DFT results

normal spinel MgAl<sub>2</sub>O<sub>4</sub>, point defect Sn<sub>Mg</sub>, sublattice concentration 1/8 | r²SCAN+D3(BJ) (remark: doubtful: it includes the strain energy of another functional's geometry) | energy of substitution 6.80 eV
(1 1 0) BaTa<sub>2</sub>O<sub>6</sub> surface (C2/m), slab thickness = 14.3 Å | r²SCAN+D3(BJ)-ATM | surface formation energy 0.82 J m-2
(11-20) CaHg<sub>2</sub> surface (P6/mmm), slab thickness = 12.2 Å | DFT (LDA) (remark: doubtful: it includes the strain energy of another functional's geometry) | surface formation energy 0.97 J m-2
Sr<sub>5</sub>Bi<sub>3</sub> (P6<sub>3</sub>/mcm), point defect Ge<sub>Bi</sub>, sublattice concentration 1/12 | SG4 (remark: doubtful: it includes the strain energy of another functional's geometry) | energy of substitution 0.96 eV
ZrSnSe<sub>4</sub> (Imm2), sheet, 1-layer slab | r²SCAN+rVV10 (remark: doubtful) | EA 4.64 eV
KB<sub>3</sub>H<sub>8</sub> (Cmcm), point defect Ga<sub>B</sub> (4-fold site), sublattice concentration 1/12 | PET-OMAD-S+D3(BJ) (machine-learned potential) | energy of substitution 1.26 eV
SrYAgSTe<sub>2</sub> (Cmcm), neutral point defect V<sub>Y</sub>, cell size N<sub>atoms</sub> = 36 | hybrid DFT (HSE06) (remark: doubtful: the cell, or its vacuum, may be too small for this result) | theoretical widest band gap in the vicinity of the Fermi level 1.212 eV | net spin magnetisation per cell 0.000 μ_B | maximum local spin moment 0.000 μ_B
hexagonal WSi2 (P6222), Cu substituting for Si, 1 in 18 | DFT-PBEsol | energy of substitution 0.15 eV
(0 1 0) FeTa<sub>2</sub>O<sub>6</sub> surface (C2/m), slab thickness = 7.5 Å | DFT (r2SCAN) | IP 3.73 eV
TiAl3-type Pd<sub>3</sub>In, point defect Ir<sub>In</sub>, sublattice concentration 1/8 | hybrid DFT (HSE06) | energy of substitution 3.58 eV
UPO<sub>4</sub>Cl (Cmcm), point defect S<sub>Cl</sub>, sublattice concentration 1/4 | hybrid DFT (HSE06) | net spin magnetisation per cell 7 μ_B | maximum local spin moment 1.655 μ_B
TiGe (Cmcm) | vdW-DF2 | mean density of states in a window of roughly ±0.2 eV centred on E<sub>F</sub> 0.534 states/eV per atom | Fermi-surface average of v<sub>F</sub> 2.638 10⁵ m/s
Sc<sub>2</sub>Cu<sub>4</sub>Ga<sub>3</sub>Al (P-4m2), point defect Mn<sub>Cu</sub> (site 1 of 3), sublattice concentration 1/16 | MACE-MPA-0 (machine-learned potential) | energy of substitution 0.31 eV
Ti4FeZn (P4/mmm), (110) surface, 4.2 Å film | DFT (LDA) (remark: doubtful: it includes the strain energy of another functional's geometry) | surface formation energy 2.38 J m-2
YCo<sub>2</sub>Si<sub>2</sub> (I4/mmm), neutral point defect V<sub>Co</sub>, cell size N<sub>atoms</sub> = 25 | optB88-vdW | mean density of states in a window of roughly ±0.4 eV centred on E<sub>F</sub> 0.588 states/eV per atom
PdF4, (100) film, about 12 Å thick, with Br for the outermost F | vdW-DF3-opt2 (remark: doubtful: the gap is so narrow that the bands may be crossed or inverted) | theoretical electronic band gap 0.04 eV
PtAl<sub>8</sub> (I4/mmm), point defect Ir<sub>Pt</sub>, sublattice concentration 1/8 | DFT (r2SCAN) | unit cell dimension a 8.402 Å | unit-cell edge length c 3.942 Å | ⟨d<sub>NN</sub>⟩ (dopant site, 12-fold coordination) 2.735 Å | relative change in mean atomic volume -0.211 %
(1 0 0) V<sub>2</sub>CoNi<sub>2</sub>Si<sub>4</sub> surface (I4mm), slab thickness = 5.7 Å | DFT-PBEsol | vacuum work function 4.49 eV
ilmenite CdSnO3 (R-3), Ca substituting for Sn, 1 in 8 | hybrid DFT (HSE06) | theoretical widest band gap in the vicinity of the Fermi level 2.005 eV | theoretical E<sub>LUMO</sub> − E<sub>HOMO</sub> 0.379 eV | net spin magnetisation per cell 2 μ_B | maximum local spin moment 0.274 μ_B [experimental value: undoped CdSnO3 (ilmenite, R-3): band gap = 3.07 eV]
BaAg<sub>2</sub>VSeS<sub>3</sub> (P1) | PBEsol+DMFT | max. long-lived d moment (PM state) 1.259 μ_B | instantaneous d-shell moment (maximum over sites) 2.012 μ_B | QP mass enhancement 2.299
Bi<sub>3</sub>SbS<sub>3</sub>Te<sub>3</sub> (Cm), neutral point defect Cu<sub>i</sub>, cell size N<sub>atoms</sub> = 30 | HSE06+D3(BJ) | theoretical E<sub>LUMO</sub> − E<sub>HOMO</sub> 0.000 eV
(0 1 0) CrCo<sub>5</sub> surface (Cm), slab thickness = 6.2 Å | DFT-PBEsol (remark: doubtful) | mean density of states in a window of roughly ±0.2 eV centred on E<sub>F</sub> 1.335 states/eV per atom
InGaAs<sub>2</sub> (Pmc2<sub>1</sub>) | DFT (LDA) | theoretical E<sub>LUMO</sub> − E<sub>HOMO</sub> 0.092 eV
BaIn (Cmcm) | DFT (r2SCAN) | unit cell dimension a 8.247 Å | cell length b 12.69 Å | unit-cell edge length c 5.568 Å | D<sub>calc</sub> 5.748 g cm⁻³ | average nearest-neighbor distance 3.401 Å | minimum nearest-neighbour distance 3.272 Å
Hf<sub>3</sub>PtSe<sub>8</sub> (C2/m), sheet, 1-layer slab | rVV10 | EA 4.92 eV
TaNb<sub>2</sub>, (001) film, thickness ≈ 10 Å, V substituted for the outermost Nb | SCAN+rVV10 | vacuum work function 3.69 eV
SrCaO<sub>4</sub> (C2) | DFT (r2SCAN) | unit cell dimension a 7.007 Å | cell length b 3.730 Å | unit-cell edge length c 7.229 Å
NiAl<sub>3</sub> (Pnma) | MEAM (force field) | cell volume per atom 14.8 Å³ per atom
BaRuZnP (P4/nmm), (100) surface, 4.0 Å film | BEEF-vdW | vacuum work function 3.51 eV
OsCl4 (Cmmm), neutral Cl vacancy (2-fold site), 30-atom cell | r²SCAN+D3(BJ)-ATM | net spin magnetisation per cell 1 μ_B | maximum local spin moment 1.746 μ_B
BaAgF<sub>5</sub> (P-1), point defect Cl<sub>F</sub> (site 2 of 5), sublattice concentration 1/20 | DFT (r2SCAN) | unit cell dimension a 4.403 Å | cell length b 6.954 Å | unit-cell edge length c 7.868 Å | average distance from the dopant site to its nearest neighbor 2.228 Å | relative change in mean atomic volume 5.057 %
CuTi<sub>2</sub>Si<sub>2</sub> (C2/m) | DFT-PBEsol | theoretical electronic band gap 0.00 eV